DFT results

Bh CoPt (11-20), 5.4 Å thick by DFT (PBE) (remark: doubtful: it includes the strain energy of another functional's geometry) => E_surf 2.35 J m⁻²